{"formula": "As2SeS2", "sg": "C2/m", "xc": "r2SCAN+rVV10", "net moment [μB per atom]": 0.0}
{"formula": "PdNi2Co3", "sg": "C2/m", "xc": "r2SCAN meta-GGA", "net moment [μB per atom]": 1.2}
{"formula": "Sr4Zn2O", "sg": "P4/nmm", "xc": "r2SCAN meta-GGA", "net moment [μB per atom]": 0.0}
{"formula": "lutetium(III) selenide", "sg": "R-3c", "xc": "r2SCANh", "net moment [μB per atom]": 0.0}
{"formula": "NbCs2I4F2", "sg": "I4/mmm", "xc": "r2SCAN+rVV10", "net moment [μB per atom]": 0.0}
{"formula": "Bi5TlB10O24", "sg": "P2_1", "xc": "HSE06+D3", "net moment [μB per atom]": 0.0}
{"formula": "W2B", "sg": "Fddd", "xc": "r2SCAN meta-GGA", "net moment [μB per atom]": 0.0}
{"formula": "Ta2Cu3O8", "sg": "P-1", "xc": "r2SCAN+U+rVV10", "net moment [μB per atom]": 0.0}